Calculated properties

* substitutional defect Ge_Se in an unsupported InSe sheet one monolayer thick: HSE06 hybrid DFT (remark: such values missed their lab check) (+2/+1) charge transition level above the VBM -0.03 eV, (+2/+1) charge transition level below the CBM 2.29 eV, (+2/+1) transition level referenced to vacuum -6.46 eV, (+1/0) charge transition level above the VBM 0.34 eV, (+1/0) charge transition level below the CBM 1.93 eV, (+1/0) transition level referenced to vacuum -6.09 eV
* CuAu-ordered GaAlAs$_2$ (space group P$\bar{4}$m2), H$_{i}$, ordered alloy: DD-RSH-CAM (remark: a lower state may be missing; this method missed its lab check) most positive stable charge 1 e, lowest value of q among the stable charge states -1 e
* gas-phase reaction MoCl2(NH2)3 → MoCl(NH2)3 + Cl: r2SCAN-D4//PBE0-D3(BJ) (remark: a ground state's spin is unsure) ΔH$_{diss}$(298 K) of the bond 347.2 kJ/mol
* TiN(111) with a mixed O/OH termination (O:OH = 2:1) filling all sites of the next N layer, N atom (bonded to 3 Ti of the surface) of adsorbed atomic N, at a coverage of 1.08/nm²: r2SCAN ΔSCF on r2SCAN+rVV10 geometries (remark: not checked against measurements; an idealized termination; a bond of the surface opens) XPS chemical shift of N 1s vs. N bonded to 3 H in NH$_3$(g) (adsorbate-free surface work function added) -6.04 eV, nitrogen 1s chemical shift (initial-state part, relative to nitrogen bonded to 3 H in NH$_3$ vapour, after adding the work function of the surface without adsorbates) -0.77 eV, core-hole relaxation component of the nitrogen 1s binding energy shift relative to N bonded to 3 H in an isolated NH$_3$ molecule, vacuum-aligned by adding the work function of the adsorbate-free slab -5.27 eV
* O dangling bond (backed by one Si) with added H near the interface of SiO2 on Si(001) (model 2), 3.8 Å from interface 2 on the amorphous SiO$_2$ side: r2SCAN meta-GGA (remark: one site in one model; its depth differs with its charge; a lower structure may be missing; the same calculation in HSE06 missed its lab check) dissociation energy to release a free H atom with the Fermi level at the VBM of Si (positive if bound) 4.77 eV, E$_{bind}$ (isolated H atom reference, E$_F$ = E$_V$ + E$_g$/2 of Si, > 0 if bound) 4.39 eV, binding energy relative to an isolated H atom with the Fermi level at the Si conduction band minimum (positive = bound) 4.01 eV
* gaseous BCl2(OtBu), name: (tert-butoxy)dichloroborane: binary-encounter-Bethe (BEB) theory on Hartree-Fock orbitals with an ωB97M-V threshold (remark: not checked against measurements) total electron ionization (EI) cross-section maximum 18.7 Å², peak position of the electron-impact ionization cross section 78 eV
* amorphous In-Ga-Zn oxide (In:Ga:Zn = 2:1:1), O atom (bonded to 2 In and 1 Ga at 1.86 to 2.18 Å), defect-free, quenched sample 6: LAK on r2SCAN geometries (remark: such values missed their lab check; a learned potential made the glass) ¹⁷O quadrupole coupling constant (C_Q) 4.55 MHz
* polar Pca2₁ ZrO$_2$ containing Tb on 6.25% of cation sites together with compensating O-site vacancies on 1.56% of O sites, stress-free, one Zr$_{30}$Tb$_2$O$_{63}$ SQS, monodomain, 1 = long axis, 3 = polarization direction with fluorite as the nonpolar reference: DFT (PBEsol) (remark: not checked against measurements) elastic constant C$_{11}$ 346 GPa, elastic constant C$_{22}$ 366 GPa, elastic constant C$_{33}$ 368 GPa, elastic constant C$_{23}$ 130 GPa, elastic constant C$_{13}$ 117 GPa, elastic constant C$_{12}$ 145 GPa
* AlN(0001), with NH2 on three in four of the top Al atoms and NH3 on the rest, C atom (bonded to 3 H and Ga; one of 3 alike) of intact adsorbed GaMe3, coverage 1.00 per nm²: r2SCAN+rVV10 (remark: the slab has an unscreened polarization field) d$_{min}$(C–H) 1.09 Å, maximum C–H bond length 1.10 Å, C-Ga bond distance 1.99 Å, z − z(top heavy atom of the adsorbate-free surface) 2.9 Å
* amorphous gallium zinc oxide with an atomic Ga:Zn ratio of 1:5, H atom (of a hydroxyl; nearest O at 0.968 and 2.34 Å; its O has Zn at 1.98 Å (which has 4 O), Zn at 2.04 Å (4 O); H at 1.86 Å) at an O vacancy holding two H (charge +2; as one H on metal and a hydroxyl; the missing O was bonded to 2 Ga and 1 Zn; nearest metals Ga at 1.4 Å, Zn at 1.9 Å, Ga at 2.3 Å, Zn at 3.6 Å and Zn at 3.6 Å): LAK on r2SCAN geometries (remark: such values missed their lab check, which had only other elements; a learned potential made the glass; includes a lasting rearrangement of the glass) quadrupolar coupling C_Q(²H) 0.291 MHz, EFG tensor asymmetry 0.03
* the gas-phase ligand exchange IrF6 + BCl3 → IrClF5 + BCl2F: PW6B95-D3(BJ)//ωB97X-D3(BJ) (remark: not checked against measurements; strong spin-orbit coupling is left out) enthalpy of reaction at 298 K -101.2 kJ/mol
* electron-impact fragmentation of SiHBr$_2$I gas into the cation SiBr$_2$I⁺ and the atomic anion H⁻: r2SCAN-D4//ωB97X-D3(BJ) (remark: not checked against measurements) thermochemical threshold at 0 K 10.32 eV